Compound & Symmetry & Method & ε$_s$ (AMSET input) & Effective POP energy [meV] \\
\hline
Lu$_2$TeO$_6$ & P4$_2$/mnm & phonons at Γ and the response to a field (r2SCAN) & 12.9 & 63 \\
Cu2MgSiS4 & Pmn21 & phonons at Γ and the response to a field (r2SCAN+rVV10) & 8.0 & 46 \\